Relaxed structures from a DFT study of Rh on Si's site at the perfect screw dislocation in Si (Fd-3m)

They can include metastable forms and reference structures, such as a clean host or a free molecule. Learned potentials proposed many of the starting structures, and made any amorphous part.

The defect in the dipole's cell (RhSi575, charge -1), relaxed in r2SCAN:
576
Lattice="20.3435 -18.8596 1.9249 19.8426 18.8596 -1.9245 0 0 15.3992" pbc="T T T"
Si 28.894 9.809 -0.953
Si 13.281 8.975 -0.698
Si 26.663 9.057 -0.734
Si 13.278 6.618 -0.63
Si 15.503 9.777 -0.553
Si 24.412 13.006 -0.573
Si 17.765 5.877 -0.463
Si 24.447 5.916 -0.535
Si 19.985 6.682 -0.453
Si 19.974 9.039 -0.493
Si 22.197 9.842 -0.535
Si 15.499 12.134 -0.519
Si 22.188 12.201 -0.482
Si 17.718 12.935 -0.441
Si 17.794 3.522 -0.324
Si 17.693 15.291 -0.308
Si 19.905 16.104 -0.285
Si 13.57 -0.452 0.047
Si 15.735 0.364 -0.032
Si 39.038 0.384 0.017
Si 19.836 18.457 -0.037
Si 32.25 0.317 0.073
Si 5.591 0.442 0.084
Si 24.657 -3.506 0.386
Si 13.504 -2.812 0.358
Si 28.96 0.376 0.374
Si 5.485 2.787 0.36
Si 34.526 3.483 0.411
Si 26.88 -2.705 0.519
Si 11.319 -3.703 0.644
Si 32.314 2.665 0.576
Si 7.717 3.513 0.607
Si 11.307 -6.022 0.72
Si 7.712 5.89 0.7
Si 29.154 -6.642 0.822
Si 30.022 6.657 0.849
Si 30.022 9.018 0.923
Si 9.056 -6.691 1.046
Si 9.927 6.662 1.043
Si 9.926 9.029 0.96
Si 31.353 -5.822 1.146
Si 27.781 5.943 1.147
Si 31.322 -3.417 1.184
Si 27.788 3.605 1.2
Si 12.157 9.79 1.173
Si 25.549 9.843 1.235
Si 12.204 2.679 1.347
Si 14.41 5.846 1.339
Si 25.545 12.209 1.301
Si 6.76 -2.665 1.381
Si 16.633 6.647 1.436
Si 23.33 6.701 1.4
Si 16.625 9.004 1.387
Si 23.321 9.06 1.371
Si 18.847 9.807 1.431
Si 14.376 12.921 1.393
Si 4.542 -3.489 1.504
Si 33.57 -2.782 1.539
Si 25.585 2.775 1.517
Si 14.426 3.488 1.488
Si 21.108 5.901 1.478
Si 18.836 12.162 1.477
Si 21.055 12.967 1.467
Si 10.284 -0.549 1.604
Si 18.92 2.736 1.633
Si 21.133 3.544 1.608
Si 21.024 15.322 1.61
Si 25.547 0.418 1.826
Si 16.784 -0.43 1.95
Si 23.369 -0.385 1.904
Si 33.495 -0.437 1.89
Si 2.186 0.415 1.912
Si 12.404 0.355 1.881
Si 18.993 0.385 1.896
Si 35.712 0.369 1.945
Si 6.672 -0.34 2.031
Si 19.151 -16.123 2.189
Si 21.363 -15.307 2.207
Si 21.286 -3.538 2.202
Si 16.833 -2.784 2.182
Si 23.499 -2.726 2.245
Si 21.347 -12.951 2.335
Si 19.094 -6.698 2.336
Si 21.312 -5.892 2.344
Si 14.62 -3.589 2.289
Si 35.661 2.713 2.282
Si 4.358 3.574 2.287
Si 16.885 -12.215 2.38
Si 23.566 -12.146 2.408
Si 16.88 -9.858 2.426
Si 23.569 -9.788 2.438
Si 19.101 -9.054 2.381
Si 14.632 -5.945 2.42
Si 14.663 -13.017 2.474
Si 25.798 -6.623 2.508
Si 10.153 -2.774 2.512
Si 12.414 -9.095 2.625
Si 25.789 -8.978 2.573
Si 12.417 -6.745 2.631
Si 28.053 -3.486 2.57
Si 31.158 3.502 2.588
Si 28.035 -5.853 2.693
Si 8.812 2.869 2.654
Si 31.154 5.859 2.715
Si 8.707 0.563 2.932
Si 28.821 0.552 2.869
Si 28.895 9.823 2.901
Si 7.935 -5.87 3.037
Si 11.059 5.854 3.037
Si 32.496 -6.709 3.076
Si 28.912 2.861 3.088
Si 26.673 6.691 3.132
Si 13.275 9.006 3.148
Si 26.668 9.054 3.132
Si 7.944 -3.499 3.157
Si 30.265 -2.748 3.194
Si 11.061 3.487 3.179
Si 13.283 6.642 3.219
Si 24.446 5.922 3.32
Si 15.503 9.784 3.296
Si 22.194 9.836 3.311
Si 15.494 12.14 3.329
Si 24.408 12.995 3.266
Si 34.703 -3.584 3.449
Si 24.467 3.567 3.439
Si 17.758 5.87 3.384
Si 19.979 6.676 3.393
Si 19.971 9.033 3.354
Si 22.185 12.194 3.365
Si 17.714 12.941 3.41
Si 3.391 -2.72 3.487
Si 15.565 2.7 3.471
Si 17.783 3.513 3.52
Si 17.688 15.298 3.546
Si 36.918 -2.782 3.559
Si 22.253 2.764 3.552
Si 19.9 16.107 3.571
Si 26.776 -0.339 3.732
Si 3.234 -0.379 3.827
Si 20.109 -0.402 3.847
Si 36.878 -0.429 3.812
Si 15.607 0.357 3.825
Si 22.302 0.413 3.812
Si 19.829 18.456 3.848
Si 13.381 -0.458 3.928
Si 5.401 0.435 3.902
Si 32.509 0.361 3.919
Si 39.082 0.384 3.854
Si 22.491 -16.095 4.105
Si 17.954 -3.568 4.122
Si 20.166 -2.754 4.097
Si 18.034 -15.341 4.151
Si 24.643 -3.486 4.234
Si 13.49 -2.803 4.207
Si 30.392 -0.551 4.18
Si 5.47 2.794 4.212
Si 18.011 -12.985 4.283
Si 24.688 -12.931 4.335
Si 20.23 -12.178 4.271
Si 20.224 -9.821 4.309
Si 22.446 -9.016 4.348
Si 15.758 -6.725 4.333
Si 22.442 -6.657 4.295
Si 17.976 -5.923 4.255
Si 34.522 3.491 4.268
Si 13.542 -12.237 4.445
Si 15.76 -9.081 4.367
Si 24.665 -5.848 4.388
Si 26.863 -2.669 4.351
Si 32.3 2.688 4.417
Si 26.91 -12.148 4.504
Si 13.542 -9.885 4.506
Si 26.913 -9.793 4.514
Si 11.258 -3.528 4.459
Si 7.656 3.685 4.494
Si 11.266 -5.903 4.556
Si 7.669 6.004 4.567
Si 29.149 -6.682 4.683
Si 30.019 6.659 4.7
Si 29.142 -9.04 4.758
Si 9.93 9.025 4.815
Si 30.02 9.02 4.771
Si 9.05 -6.673 4.903
Si 9.922 6.668 4.89
Si 31.402 -6.014 5.004
Si 27.8 5.894 5.029
Si 31.411 -3.694 5.065
Si 27.807 3.528 5.113
Si 12.162 9.771 5.055
Si 25.536 9.861 5.08
Si 6.769 -2.697 5.203
Si 12.214 2.651 5.225
Si 14.407 5.84 5.188
Si 23.32 6.705 5.249
Si 16.624 9.003 5.237
Si 23.315 9.062 5.221
Si 25.532 12.217 5.152
Si 4.547 -3.506 5.342
Si 14.434 3.475 5.342
Si 21.101 5.905 5.326
Si 16.633 6.643 5.287
Si 18.848 9.806 5.28
Si 18.838 12.164 5.325
Si 14.381 12.913 5.254
Si 21.06 12.97 5.316
Si 33.595 -2.811 5.387
Si 25.58 2.785 5.373
Si 8.686 0.532 5.455
Si 18.911 2.737 5.478
Si 21.124 3.549 5.454
Si 21.033 15.328 5.459
Si 33.66 -0.456 5.746
Si 6.566 -0.373 5.737
Si 18.972 0.385 5.72
Si 25.67 0.437 5.653
Si 16.781 -0.433 5.752
Si 23.451 -0.373 5.752
Si 2.193 0.412 5.816
Si 35.825 0.359 5.797
Si 12.302 0.325 5.875
Si 19.166 -16.124 6.037
Si 16.826 -2.783 6.022
Si 21.377 -15.315 6.055
Si 14.616 -3.593 6.133
Si 21.29 -3.53 6.056
Si 23.505 -2.716 6.103
Si 35.674 2.701 6.123
Si 4.356 3.572 6.144
Si 21.355 -12.958 6.184
Si 16.885 -12.21 6.232
Si 19.101 -9.05 6.234
Si 19.095 -6.693 6.19
Si 21.314 -5.886 6.196
Si 14.664 -13.012 6.334
Si 23.573 -12.155 6.258
Si 16.88 -9.853 6.279
Si 23.567 -9.799 6.288
Si 14.633 -5.947 6.261
Si 12.409 -9.087 6.449
Si 25.793 -9.016 6.417
Si 12.409 -6.731 6.434
Si 25.787 -6.654 6.351
Si 28.007 -3.506 6.392
Si 8.82 2.755 6.362
Si 28.012 -5.871 6.537
Si 10.163 -2.883 6.506
Si 31.125 3.482 6.451
Si 31.136 5.85 6.564
Si 30.361 -0.588 6.671
Si 28.892 9.816 6.75
Si 10.266 -0.577 6.78
Si 7.918 -5.866 6.896
Si 30.256 -2.898 6.91
Si 11.042 5.849 6.883
Si 32.507 -6.74 6.987
Si 7.915 -3.5 7.035
Si 28.905 2.765 7.047
Si 11.029 3.48 7.003
Si 26.653 6.728 6.956
Si 13.281 8.972 7.008
Si 26.656 9.075 6.967
Si 13.279 6.615 7.071
Si 15.503 9.776 7.148
Si 24.413 13.002 7.126
Si 17.766 5.877 7.237
Si 24.439 5.927 7.165
Si 19.986 6.681 7.247
Si 19.974 9.038 7.207
Si 22.198 9.841 7.165
Si 15.497 12.134 7.186
Si 22.188 12.2 7.219
Si 34.705 -3.593 7.312
Si 3.409 -2.723 7.331
Si 15.583 2.709 7.33
Si 24.452 3.572 7.291
Si 17.716 12.936 7.262
Si 36.914 -2.784 7.42
Si 22.24 2.767 7.397
Si 17.796 3.522 7.376
Si 17.69 15.292 7.4
Si 19.902 16.104 7.419
Si 32.384 0.308 7.614
Si 22.279 0.414 7.627
Si 13.573 -0.45 7.747
Si 3.361 -0.379 7.693
Si 20.077 -0.402 7.679
Si 26.645 -0.378 7.686
Si 36.863 -0.436 7.711
Si 15.739 0.366 7.668
Si 39.052 0.382 7.727
Si 19.826 18.455 7.682
Si 5.588 0.439 7.788
Si 20.155 -2.753 7.944
Si 28.757 0.546 7.931
Si 22.488 -16.093 7.969
Si 18.04 -15.34 7.995
Si 17.944 -3.564 7.97
Si 18.014 -12.986 8.13
Si 20.232 -12.18 8.117
Si 22.438 -6.664 8.144
Si 17.967 -5.92 8.105
Si 24.641 -3.506 8.083
Si 13.505 -2.81 8.059
Si 5.484 2.785 8.062
Si 34.52 3.466 8.102
Si 24.689 -12.932 8.196
Si 20.224 -9.824 8.157
Si 15.753 -9.081 8.219
Si 22.444 -9.02 8.197
Si 15.748 -6.724 8.184
Si 24.66 -5.864 8.235
Si 26.86 -2.702 8.222
Si 32.301 2.641 8.23
Si 13.526 -12.23 8.296
Si 11.32 -3.7 8.345
Si 7.716 3.51 8.309
Si 26.904 -12.131 8.403
Si 13.525 -9.865 8.354
Si 26.908 -9.781 8.393
Si 11.308 -6.02 8.421
Si 7.71 5.886 8.402
Si 29.143 -6.676 8.53
Si 29.143 -9.037 8.611
Si 30.017 6.666 8.554
Si 30.023 9.025 8.625
Si 9.055 -6.685 8.747
Si 9.925 6.657 8.747
Si 9.925 9.021 8.667
Si 31.367 -5.927 8.861
Si 31.356 -3.569 8.932
Si 27.755 3.679 8.931
Si 27.765 5.998 8.865
Si 12.158 9.772 8.89
Si 25.549 9.845 8.943
Si 12.205 2.68 9.048
Si 14.41 5.848 9.043
Si 25.545 12.21 9.005
Si 6.76 -2.667 9.082
Si 16.634 6.647 9.137
Si 23.329 6.704 9.105
Si 16.625 9.004 9.089
Si 23.32 9.062 9.074
Si 18.847 9.806 9.132
Si 14.372 12.92 9.099
Si 4.542 -3.493 9.204
Si 33.572 -2.807 9.235
Si 25.569 2.791 9.218
Si 14.427 3.489 9.189
Si 21.108 5.902 9.181
Si 18.836 12.162 9.179
Si 21.055 12.966 9.168
Si 10.285 -0.548 9.304
Si 18.921 2.736 9.336
Si 21.134 3.545 9.314
Si 21.023 15.321 9.312
Si 25.492 0.434 9.526
Si 33.447 -0.467 9.569
Si 23.33 -0.381 9.605
Si 35.674 0.348 9.638
Si 2.179 0.413 9.622
Si 12.406 0.356 9.581
Si 18.995 0.386 9.605
Si 16.786 -0.429 9.654
Si 6.672 -0.341 9.732
Si 19.154 -16.125 9.892
Si 21.365 -15.309 9.909
Si 21.281 -3.539 9.902
Si 16.834 -2.783 9.884
Si 23.49 -2.722 9.945
Si 21.346 -12.954 10.037
Si 19.091 -6.7 10.037
Si 21.309 -5.893 10.046
Si 14.622 -3.588 9.989
Si 35.647 2.695 9.978
Si 4.357 3.574 9.989
Si 16.88 -12.222 10.079
Si 23.564 -12.151 10.109
Si 16.876 -9.863 10.126
Si 23.564 -9.794 10.139
Si 19.098 -9.057 10.082
Si 14.633 -5.943 10.121
Si 14.657 -13.029 10.171
Si 25.786 -6.636 10.206
Si 10.154 -2.773 10.213
Si 12.415 -9.091 10.327
Si 25.782 -8.988 10.273
Si 12.418 -6.742 10.332
Si 28.029 -3.513 10.258
Si 31.156 3.471 10.271
Si 28.018 -5.872 10.391
Si 28.799 0.541 10.405
Si 8.812 2.869 10.355
Si 31.154 5.837 10.403
Si 8.708 0.562 10.632
Si 28.896 9.824 10.605
Si 7.935 -5.868 10.739
Si 11.059 5.853 10.74
Si 32.499 -6.735 10.81
Si 30.245 -2.81 10.833
Si 28.91 2.839 10.758
Si 26.667 9.061 10.846
Si 7.945 -3.498 10.857
Si 11.061 3.486 10.88
Si 13.284 6.641 10.927
Si 26.673 6.701 10.859
Si 13.275 9.004 10.863
Si 24.447 5.924 11.027
Si 15.503 9.785 10.998
Si 22.194 9.835 11.014
Si 15.492 12.141 11.033
Si 24.409 12.995 10.969
Si 17.759 5.869 11.085
Si 19.98 6.676 11.095
Si 19.971 9.032 11.055
Si 22.186 12.193 11.066
Si 17.712 12.943 11.111
Si 34.692 -3.583 11.163
Si 3.391 -2.722 11.188
Si 15.567 2.7 11.172
Si 17.784 3.513 11.223
Si 24.471 3.569 11.153
Si 17.683 15.3 11.248
Si 36.905 -2.782 11.265
Si 22.258 2.764 11.26
Si 19.896 16.108 11.271
Si 26.782 -0.331 11.377
Si 3.236 -0.381 11.53
Si 36.815 -0.432 11.536
Si 15.609 0.357 11.528
Si 22.312 0.414 11.534
Si 19.819 18.458 11.543
Si 13.382 -0.458 11.63
Si 20.116 -0.401 11.559
Si 32.386 0.303 11.608
Si 5.402 0.436 11.604
Si 39.038 0.379 11.565
Si 22.489 -16.096 11.809
Si 18.022 -15.351 11.849
Si 17.956 -3.568 11.824
Si 20.169 -2.753 11.8
Si 30.253 -0.643 11.751
Si 24.65 -3.479 11.926
Si 13.491 -2.803 11.908
Si 5.471 2.795 11.913
Si 18.005 -12.993 11.983
Si 24.687 -12.931 12.037
Si 20.225 -12.182 11.971
Si 20.223 -9.823 12.009
Si 22.445 -9.015 12.049
Si 15.758 -6.727 12.033
Si 22.445 -6.655 11.995
Si 17.976 -5.924 11.956
Si 26.867 -2.652 12.039
Si 34.503 3.47 11.962
Si 13.538 -12.246 12.142
Si 15.758 -9.085 12.067
Si 24.667 -5.842 12.087
Si 32.284 2.648 12.107
Si 26.909 -12.147 12.206
Si 13.54 -9.892 12.205
Si 26.911 -9.792 12.215
Si 11.259 -3.527 12.159
Si 7.657 3.687 12.195
Si 11.267 -5.902 12.257
Si 7.671 6.007 12.267
Si 29.143 -6.677 12.387
Si 30.028 6.641 12.396
Si 29.138 -9.035 12.461
Si 9.929 9.033 12.516
Si 30.023 9.006 12.468
Si 9.052 -6.671 12.605
Si 9.922 6.674 12.591
Si 31.385 -5.989 12.717
Si 27.82 5.853 12.731
Si 31.363 -3.663 12.774
Si 27.845 3.469 12.823
Si 12.156 9.793 12.762
Si 25.536 9.863 12.789
Si 6.77 -2.697 12.902
Si 12.214 2.65 12.925
Si 14.409 5.836 12.89
Si 16.626 9.002 12.936
Si 23.316 9.061 12.924
Si 25.532 12.219 12.857
Si 4.549 -3.506 13.043
Si 14.434 3.473 13.043
Si 21.102 5.904 13.029
Si 16.633 6.643 12.987
Si 23.321 6.703 12.954
Si 18.849 9.806 12.98
Si 18.84 12.164 13.023
Si 14.377 12.921 12.954
Si 21.061 12.971 13.015
Si 33.561 -2.811 13.089
Si 25.604 2.772 13.077
Si 8.688 0.532 13.154
Si 18.913 2.736 13.181
Si 21.126 3.548 13.158
Si 21.034 15.328 13.155
Si 6.569 -0.373 13.436
Si 18.976 0.384 13.427
Si 25.747 0.43 13.36
Si 33.491 -0.473 13.505
Si 16.784 -0.434 13.455
Si 23.505 -0.372 13.461
Si 35.705 0.341 13.519
Si 2.186 0.414 13.513
Si 12.3 0.324 13.575
Si 19.154 -16.128 13.738
Si 16.828 -2.785 13.723
Si 21.369 -15.316 13.755
Si 14.617 -3.594 13.834
Si 21.3 -3.528 13.757
Si 23.52 -2.716 13.804
Si 35.65 2.691 13.827
Si 4.356 3.577 13.842
Si 21.354 -12.957 13.884
Si 16.877 -12.219 13.931
Si 19.099 -9.052 13.934
Si 19.097 -6.694 13.89
Si 21.317 -5.885 13.897
Si 14.656 -13.028 14.03
Si 23.574 -12.148 13.958
Si 16.878 -9.859 13.978
Si 23.574 -9.789 13.987
Si 14.632 -5.949 13.961
Si 12.409 -9.092 14.148
Si 25.802 -8.994 14.115
Si 12.409 -6.734 14.133
Si 25.809 -6.624 14.05
Si 28.059 -3.426 14.072
Si 8.821 2.756 14.061
Si 28.036 -5.812 14.235
Si 10.163 -2.883 14.205
Rh 30.43 -0.296 14.195
Si 31.158 3.469 14.156
Si 31.147 5.839 14.263
Si 30.262 -2.565 14.528
Si 10.266 -0.577 14.481
Si 7.918 -5.865 14.596
Si 11.042 5.85 14.581
Si 32.494 -6.709 14.694
Si 7.915 -3.499 14.735
Si 28.984 2.634 14.726
Si 11.029 3.481 14.702
Si 26.667 6.704 14.651
Si 34.691 -3.585 15.009
Si 3.41 -2.721 15.029
Si 15.583 2.707 15.029
Si 24.466 3.56 14.99
Si 36.904 -2.782 15.119
Si 22.25 2.762 15.097
Si 22.308 0.409 15.327
Si 3.365 -0.377 15.385
Si 20.096 -0.402 15.379
Si 26.765 -0.38 15.41
Si 36.841 -0.432 15.395
Si 20.161 -2.753 15.643
Si 22.486 -16.091 15.667
Si 18.022 -15.35 15.695
Si 17.948 -3.563 15.669
Si 18.007 -12.993 15.83
Si 20.226 -12.184 15.815
Si 22.443 -6.663 15.843
Si 17.969 -5.919 15.804
Si 24.692 -12.925 15.894
Si 20.224 -9.826 15.856
Si 15.754 -9.081 15.917
Si 22.445 -9.02 15.896
Si 15.749 -6.724 15.883
Si 24.666 -5.862 15.935
Si 13.53 -12.231 15.994
Si 26.907 -12.119 16.101
Si 13.527 -9.867 16.052
Si 26.915 -9.765 16.09
Si 29.15 -9.011 16.308
